Computed values

Task: estimate the r2SCAN+rVV10 result for a Br atom (in Br3Hf; bonded to Hf; accepting an H bond from O; Br-Hf 2.56 Å; one of 2 alike) of the adsorbed product of the step O-H* + HfBr4 → O-HfBr3* + HBr on hydroxylated (0001) surface of α-Al$_2$O$_3$ with a bridging OH density of 15.3 nm⁻² (coverage 0.73 per nm²) (remark: the product may have lower forms).
Answer: accepted H-bond length (H···acceptor, O donor) 2.45 angstrom and vertical distance above the highest heavy atom of the adsorbate-free surface 2.9 angstrom